{"compound": "Ag₂Ni₃Cl₈", "space_group": "C2/m", "method": "r2SCAN+U shifted to the HSE06 gap", "refractive index at 589 nm (along b)": 1.95, "refractive index at 589 nm (perpendicular to the ab plane)": 1.97, "refractive index at 589 nm (along a)": 1.97}
{"compound": "Li2Pb2NpO6", "space_group": "P-3", "method": "r2SCAN+rVV10 shifted to the HSE06 gap", "refractive index at 589 nm (across c)": 2.21, "refractive index at 589 nm (along c)": 2.20}
{"compound": "Fr₄CdNi₃F₁₂", "space_group": "R3̄m", "method": "r2SCAN+U shifted to the HSE06 gap", "refractive index at 589 nm (across c)": 1.63, "refractive index at 589 nm (along c)": 1.64}
{"compound": "C₂₂H₁₈CdN₈O₈", "space_group": "P1̄", "method": "r2SCAN+rVV10 shifted to the HSE06 gap", "refractive index at 589 nm (at 31° from a)": 1.61, "refractive index at 589 nm (at 44° from b)": 1.96, "refractive index at 589 nm (at 47° from b)": 2.07}
{"compound": "Rb₃Y₃PtO₈", "space_group": "R3̄m", "method": "r2SCAN shifted to the HSE06 gap", "refractive index at 589 nm (across c)": 1.97, "refractive index at 589 nm (along c)": 1.83}
{"compound": "K₃PO₃S", "space_group": "R3c", "method": "r2SCAN shifted to the HSE06 gap", "refractive index at 589 nm (across c)": 1.64, "refractive index at 589 nm (along c)": 1.71}
{"compound": "Na₃PdH₅", "space_group": "P4/mbm", "method": "r2SCAN shifted to the HSE06 gap", "refractive index at 589 nm (across c)": 1.99, "refractive index at 589 nm (along c)": 2.02}
{"compound": "farringtonite-type Co3(PO4)2", "space_group": "P21/c", "method": "r2SCAN+U shifted to the HSE06 gap", "refractive index at 589 nm (at 57° from c)": 1.68, "refractive index at 589 nm (along b)": 1.71, "refractive index at 589 nm (at 26° from a)": 1.72}
{"compound": "FrReF₈", "space_group": "P4/nmm", "method": "r2SCAN shifted to the HSE06 gap", "refractive index at 589 nm (across c)": 1.70, "refractive index at 589 nm (along c)": 1.67}
{"compound": "chkalovite Na₂BeSi₂O₆", "method": "r2SCAN shifted to the HSE06 gap", "refractive index at 589 nm (along a)": 1.55, "refractive index at 589 nm (along b)": 1.55, "refractive index at 589 nm (along c)": 1.54, "measured": "refractive index = 1.549 (chkalovite, at 589 nm, single listed index)"}
{"compound": "LaAsP", "space_group": "P21/c", "method": "r2SCAN shifted to the HSE06 gap", "refractive index at 589 nm (at 25° from c)": 3.79, "refractive index at 589 nm (at 41° from a)": 4.25, "refractive index at 589 nm (along b)": 4.48}
{"compound": "Cu₂ZrS₃", "space_group": "C2/m", "method": "r2SCAN shifted to the HSE06 gap", "refractive index at 589 nm (at 31° from a)": 3.28, "refractive index at 589 nm (along b)": 3.42, "refractive index at 589 nm (at 37° from c)": 3.66}
{"compound": "Ra₃Nb₂VO₉", "space_group": "P3̄m1", "method": "r2SCAN+U shifted to the HSE06 gap", "refractive index at 589 nm (across c)": 3.20, "refractive index at 589 nm (along c)": 3.59}
{"compound": "AgGaTeS", "space_group": "I2₁2₁2₁", "method": "r2SCAN+rVV10 shifted to the HSE06 gap", "refractive index at 589 nm (along a)": 3.05, "refractive index at 589 nm (along b)": 3.17, "refractive index at 589 nm (along c)": 3.10}
{"compound": "MgGa2Te3Se", "space_group": "P1", "method": "r2SCAN+rVV10 shifted to the HSE06 gap", "refractive index at 589 nm (at 42° from b)": 2.99, "refractive index at 589 nm (at 42° from a)": 3.08, "refractive index at 589 nm (at 39° from c)": 3.13}
{"compound": "Ti₉SnO₂₀", "space_group": "C2/m", "method": "r2SCAN shifted to the HSE06 gap", "refractive index at 589 nm (at 25° from c)": 2.41, "refractive index at 589 nm (along b)": 2.43, "refractive index at 589 nm (at 29° from a)": 2.61}